* Nb2 Rh1 S6 (C2/m, monoclinic), freestanding sheet, 1L: WC electron work function 6.0 eV
* Sr4Zn3Si (Pmm2), neutral Zn vacancy (site 2 of 3), 32-atom cell, from the pure elements: DFT-HSE06 (remark: doubtful: it includes the strain energy of another functional's geometry) formation energy 1.0 eV
* 2H-TaSe2 (P63/mmc), Hf substituting for Ta, 1 in 8: rVV10 (remark: doubtful: the cells may differ in a second way, such as a distortion that only some of them made, so their differences needn't come from the stated change) near-Fermi-level density of states (DOS, window half-width ≈ 0.4 eV) 0.625 states/eV per atom
* TiSnSe2Te2 (P2/m), sheet, 1 layer: DFT (LDA) electron work function 5.5 eV
* Pt4Ni3 (R3): DFT-PBEsol a 7.028 Å, lattice parameter c 6.501 Å
* Ba5 Sr2 (R-3m, rhombohedral): BEEF-vdW (remark: doubtful: it includes the strain energy of another functional's geometry) ΔEf 0.0 eV/atom
* lithium niobite (P63/mmc, hexagonal), Cd_Li center, sublattice concentration 1/8: WC calculated largest Eg near the Fermi energy 0.948 eV, calculated HOMO-LUMO gap 0.000 eV
* Ge1 Mg1 O6 Si1 Zn1 (Cc, monoclinic): DFT-r2SCAN (remark: doubtful) hole effective mass mh* harmonically averaged over directions 3.654 mₑ
* HfPd5Zn (P4/mmm), neutral Pd interstitial, 28-atom cell: DFT-r2SCAN largest displacement magnitude among host-lattice atoms 0.110 Å
* Al1 S1 Zr3 (Cmcm, orthorhombic), Pb_Zr center (15-fold site), sublattice concentration 1/18: vdW-DF-cx near-Fermi-level density of states (DOS, window half-width ≈ 0.4 eV) 0.629 states/eV per atom
* YRh2Sn (P4/mmm), neutral Sn vacancy, 32-atom cell, from the pure elements: PET-OMat-S (machine-learned potential) formation energy 1.7 eV
* NaAlP2Se6, As substituting for P in a sheet, 12.5% As: MS0 electron affinity (EA) 3.8 eV
* Al2 Cu1 Se4 (P-42m, tetragonal): DFT-r2SCAN near-Fermi-level density of states (DOS, window half-width ≈ 0.4 eV) 0.513 states/eV per atom
* Hf1 Se4 Sn1 (P21/m, monoclinic): MS-B86bl calculated energy gap 0.8 eV
* (010) Ir1 La2 Mg4 Rh1 surface (Amm2, orthorhombic), d_slab = 4.1 Å: optB88-vdW (remark: doubtful) near-Fermi-level density of states (DOS, window half-width ≈ 0.2 eV) 0.635 states/eV per atom
* (001) S2 Sc3 Se1 surface (Immm, orthorhombic), d_slab = 5.6 Å: DFT-r2SCAN electron work function 2.7 eV
* Ru3Sn7 (Im-3m): DFT-r2SCAN a 9.398 Å [measured: a = 9.351 Å (Ir3Sn7 type (D8f))]
* Sn2Cd3SeTe4 (I4/mmm): mBEEF near-Fermi-level density of states (DOS, window half-width ≈ 0.4 eV) 0.196 states/eV per atom
* CuAsO2 (P-1), sheet, 2 layers: r2SCAN+D3(BJ) me* 1.53 mₑ
* CdHgZnTe3 (P3m1), (11-20) surface, 4.5 Å film: PET-OMAD-S (machine-learned potential) surface energy γ 0.2 J/m²
* B2 Cu1 Rh5 Sc2 (P4/mbm, tetragonal): rev-vdW-DF2 near-Fermi-level density of states (DOS, window half-width ≈ 0.4 eV) 0.497 states/eV per atom
* (0001) Ca2 Ru1 Zn6 surface (P-3m1, trigonal), d_slab = 17.4 Å: HISS (remark: doubtful: it includes the strain energy of another functional's geometry) surface energy γ 0.7 J/m²
* Sc2Zn2Al (P4/mbm), (100) surface, 10.1 Å film: DFT-r2SCAN mean NN distance 2.646 Å, slab thickness between the outermost nuclei 8.737 Å, minimum interatomic distance 2.476 Å
* (010) ordered Zr0.5Ti0.5N surface (C2/m, monoclinic), d_slab = 6.2 Å: DFT-r2SCAN electron work function 3.1 eV